underdense amorphous InGaZnO4 of density 5.24 g/cm³, In atom (neighbours O at 2.05, 2.06, 2.17 and 2.24 Å; nearest metal Zn at 3.00 Å; 4.99 Å from the defect) at an O vacancy with one H 3.9 Å away (charge 0; as H on metal; the missing O was bonded to 1 In, 2 Ga and 1 Zn; the metals nearest to the vacant site are In at 2.0 Å, Zn at 2.3 Å, Zn at 2.4 Å, In at 2.6 Å and Zn at 3.5 Å) by HSE06 on r2SCAN geometries (remark: a learned potential made the glass; it may ionize in a larger cell; this form is never the stable one in HSE06) -> s contribution to the local spin moment in the PAW sphere 0.008 electrons, α minus β p-electron population in the atom's PAW sphere 0.002 electrons, net spin of d character in the atom's projector augmented-wave sphere 0.000 electrons